Computed values

Within VASP (PBEsol with hybrid band edges), InAs with 47% GaAs, doped with 10^19.3 cm⁻³ Zn, grown at 500 °C with anion share 0.85 and 10^−1 bar of hydrogen, annealed at 400 °C is found to have a common logarithm of the number of holes per cubic centimeter of 19.25, an acceptor ionization energy of 0.0190 eV, a decimal logarithm of the compensation charge density in cm⁻³ of 17.95, a log10 concentration at the solubility limit (at./cm³) of 19.29 and a supersaturation (μ − μ_sat) of 0.00330 eV.
H–Si–O–Si–PH2 dimers was studied in Quantum ESPRESSO (PBE, equivalent core), where its O 1s chemical shift equals -0.85 eV, its Si 2p core-level shift of the left atom equals 1.08 eV and its right-atom Si 2p BE shift equals 1.23 eV.
the MgIrSn (111) surface (space group F-43m) was studied in RPBE, where its CH3 adsorption energy using the revised PBE functional of Hammer, Hansen and Nørskov equals 0.86 eV.
Within DFT (r2SCAN), CaY2Pd (space group Pnma) is found to have a largest local moment of 0.06 Bohr magnetons, a magnetization of 0.05 T, an abs(P(EF)) of 20 % and a min(E_non-FM) − EFM of 18 meV per magnetic atom.
Within our DFT code (PBEsol), Si: the Si(001) surface with 1 Ge and 2 Si added, structure 7b4038 is found to have an E − E_initial of 0.00 eV.
K2Pt3Tl5 (space group P6/mmm) was studied in DFT (r2SCAN), where its volume equals 36.2 Å³/atom.
SrPbTi2O6 (space group R3) was studied in DFT (r2SCAN), where its volume equals 12.2 Å³/atom.
hexagonal Cd(OH)2 was studied in r2SCAN+rVV10, where its magnetization M equals 0.00 μB per atom.
Cu at the Al site of OFF-type silica containing 2 Ge was studied in our DFT code (rVV10), where its CO binding strength equals 144 kJ mol⁻¹, its N2 binding strength equals 77.4 kJ mol⁻¹, its CO2 binding strength equals 44.2 kJ mol⁻¹ and its diameter of the largest sphere that can pass through the pores equals 6.0 Å.
Within the study of a defect (r2SCAN+rVV10, against HSE06's band edges), a H_i center in SrCu2GeSe4 (space group Ama2) is found to have a defect formation energy (DFE) with EF at the center of the band gap, under defect-favoring growth conditions of 1.80 eV and a formation energy of interstitial H⁺ with the Fermi level at the valence band maximum of 1.02 eV.
the Hg PKA in InP (ε = −1.72%) was studied in VASP (LDA), where its displacement threshold energy equals 8.58 eV, its minimum incident electron energy to displace an atom equals 520 keV, its EFP equals 3.74 eV and its volume change due to lattice relaxation around the pair equals -14.2 Å3.
Within r2SCAN+rVV10, the RaNi2Si2 (001) surface (space group Cmcm) (spin polarization neglected) is found to have a surface formation energy of 0.93 J/m^2.
Within DFT (r2SCAN), Sm2O3 (space group R-3c) is found to have a ρ of 7.29 g/cm³ and an E_compound − E_competing phases of 49 meV per atom. As measured, Sm2O3 (phase not stated) has a density of 7.62 g/cm³.
Ag4O(SeO4) (space group I-4) was studied in hybrid DFT (HSE06), where its calculated direct gap Eg^dir equals 0.90 eV.
Within BEEF-vdW, BaLaCu4 (space group P6/mmm) (compare: mixture) is found to have a BEEF-vdW formation energy of -0.202 eV/atom, a σ(ΔEf) over the BEEF-vdW ensemble of 0.130 eV/atom, an ensemble uncertainty of the reaction energy for formation from the competing phases of 93 meV per atom and a fraction of ensemble samples in which its formation from the competing phases is energetically favourable of 68 %.
Within RPBE, the V4CuGe3 (101) surface (space group I4/mcm) (remark: relaxed again to a volume 9% larger than its try's) is found to have a H adsorption energy (RPBE) of -0.64 eV, a N adsorption energy (RPBE) of -1.52 eV and a DFT-RPBE ΔΔE_ads(H − N) of 0.88 eV.
Within DFT (r2SCAN), ordered NaMg0.5Zn0.5H3 (space group P21/c) is found to have a volume of 10.2 Å³/atom.
Within our DFT code (PBEsol), the defect complex in GaAs formed by adding 2 N and 1 O and removing 1 As (charge state +1, configuration 448141) is found to have an E − E_initial of 0.31 eV.
UCoBi2 (space group P4/nmm) was studied in DFT (r2SCAN), where its volume equals 24.3 Å³/atom.
Within DFT (r2SCAN), BaTi2Al20 (space group Fd-3m) is found to have an enthalpy of formation of -0.17 eV/atom.
Within DFT (r2SCAN), HfP2 (space group Pnma) is found to have a volume of 16.4 Å³/atom.
Ba2RhI2 (space group R-3m) was studied in vdW-DF3-opt2, where its enthalpy of formation equals -0.79 eV/atom.
Within DFT (PBE), the LuIn (110) surface (space group P4/mmm) is found to have a surface formation energy of 0.87 J/m^2.
Within hybrid DFT (HSE06), TlScS2 (space group R-3m) is found to have a calculated direct gap Eg^dir of 2.56 eV.
Within r2SCAN+rVV10, LiTlO2 (space group R-3m) is found to have an enthalpy of formation of -0.80 eV/atom.
Ag2GeS3 (space group Cmc21) was studied in DFT (r2SCAN), where its enthalpy of formation equals -0.30 eV/atom. In experiments on it, the formation enthalpy is -198 kJ/mol, or -0.342 eV/atom (298 K, EMF).
Within DFT (r2SCAN), TiCuSn (space group P63mc) is found to have a volume of 16.8 Å³/atom.
the W2MoSe6 (001) surface (space group Cmcm) was studied in r2SCAN+rVV10, where its surface formation energy equals 0.19 J/m^2.
Within hybrid DFT (HSE06), Cs2Zn3S4 (space group Ibam) is found to have a calculated energy band gap of 3.99 eV.
Ge:Ga ([Ga] = 10^19.9 cm⁻³) grown at 600 °C was studied in VASP (PBEsol with hybrid band edges) (remark: in holes, at the solubility limit), where its common logarithm of the doping limit per cubic centimetre equals 20.39.
Within DFT (r2SCAN), AlN: AlN with 1 C, 1 Si and 2 H added, and 1 Al and 1 N removed, structure 0dec74 is found to have an E − E_initial of -1.14 eV.
beta-HfNBr was studied in r2SCAN+D4, where its magnetization M equals 0.00 μB per atom.